{"formula": "LaYSc6", "sg": "P-6m2, hexagonal", "xc": "PBEsol", "D(E) averaged from about 0.4 eV below to about 0.4 eV above E_F [states/eV per atom]": 1.657}
{"formula": "(11-20)-oriented BaRhBiO6 surface", "sg": "P312, trigonal", "case": "film thickness 10.8 Å", "xc": "HSE06", "IP [eV]": 6.71}
{"formula": "Cu2CdIn2Se5", "sg": "Cm", "case": "(010) surface, 8.3 Å film", "xc": "N12", "IP [eV]": 4.78}
{"formula": "Pt7Sn3", "sg": "C2/m, monoclinic", "xc": "PBEsol", "cell parameter a [Å]": 15.42, "b lattice parameter [Å]": 3.933, "unit cell dimension c [Å]": 5.566, "ρ [g/cm^3]": 17.20, "nearest-neighbor distance averaged over all atoms [Å]": 2.738, "conventional unit cell angle β [deg]": 100.0}
{"formula": "HfZrIn2N4", "sg": "Imma, orthorhombic", "xc": "r2SCAN", "formation enthalpy [eV/atom]": -0.85}
{"formula": "YPdAuAg", "sg": "I-4m2", "xc": "SevenNet-0 (machine-learned potential)", "remark": "doubtful: it relaxed to a cell whose proportions differ from the given one's by over 8%; without LO-TO splitting", "highest-frequency Γ mode without LO–TO splitting [cm^-1]": 144}
{"formula": "Sc2RuIr", "sg": "Fm-3m", "case": "(110) surface, 6.7 Å film", "xc": "r2SCAN", "surface energy per unit area [J m⁻²]": 2.26}
{"formula": "Ta5Mo", "sg": "P4/mmm, tetragonal", "case": "O_{i} (q = 0), molybdenum-rich, 24 atoms/cell", "xc": "HSE06", "remark": "doubtful: it includes the strain energy of another functional's geometry", "ΔE_f [eV]": -3.36}
{"formula": "WMoSSe3", "sg": "P2/m, monoclinic", "xc": "r2SCAN+rVV10", "remark": "doubtful", "electron effective mass m* [mₑ]": 0.60}
{"formula": "CsCaSbCl6", "sg": "P312, trigonal", "case": "v_{Cl} (q = 0), calculated in a cell of 27 atoms", "xc": "AM05", "net spin magnetic moment per cell [Bohr magnetons]": 1, "largest single-site spin moment (m_max) [Bohr magnetons]": 0.737}
{"formula": "SnAu", "case": "thin (110)-oriented layer, about 15 Å thick, with aluminum in place of the outermost tin", "xc": "PBEsol", "D(E) averaged from about 0.2 eV below to about 0.2 eV above E_F [states/eV per atom]": 0.462}
{"formula": "Cd2STe", "sg": "Pmc21", "case": "(010) surface, 15.0 Å film", "xc": "MS1", "remark": "doubtful: it includes the strain energy of another functional's geometry", "surface energy per unit area [J m⁻²]": 0.23}
{"formula": "SnGe2Si5", "sg": "Pmm2, orthorhombic", "case": "v_{Si} (q = 0) (next to 2 Ge and 2 Si), relative to the pure elements, supercell of 32 atoms", "xc": "HSE06", "remark": "doubtful: it includes the strain energy of another functional's geometry", "ΔE_f [eV]": 3.54}
{"formula": "Fe4CoAl5", "sg": "P4/mmm, tetragonal", "case": "O_{i} (q = 0), relative to the pure elements, supercell of 40 atoms", "xc": "r2SCAN", "remark": "doubtful", "ΔE_f [eV]": -2.35}
{"formula": "(001)-oriented K2VBr6 surface", "sg": "C2/m, monoclinic", "case": "film thickness 11.8 Å", "xc": "r2SCAN+D3(BJ)-ATM", "IP [eV]": 6.10}
{"formula": "Ag5PS4Cl2", "sg": "Cm", "case": "neutral Ag interstitial, 36-atom cell, from the pure elements", "xc": "PBEsol", "ΔE_f [eV]": 1.68}